compound, space group, case, functional, N(E) within ~0.4 eV of EF [states/eV per atom]
intermetallic W₃Pt₁₁, Pm, -, r²SCAN, 0.667
Pd7B3, P63mc, "C substituting for B, 1 in 12", r²SCAN, 0.330
gold silver indium antimonide (Au₂AgInSb), P3m1, -, AM05, 0.387
SnWS₂Te₂, P1, "Se on the S site (site 1 of 4), 1 of 8 replaced", HSE06+D3(BJ), 0.195
intermetallic Hf₄Ir₃Cu, Pmm2, -, TM, 0.619
zirconium gallium antimonide (Zr₂GaSb₃), P4̄m2, "Zn on the Ga site, 1 of 4 replaced", GAM, 0.458
WAs₂ (tungsten diarsenide), C2/m, -, v2-sregTM, 0.401
A15 IrMo₃, -, "Ga on the Ir site, 1 of 8 replaced", WC, 1.003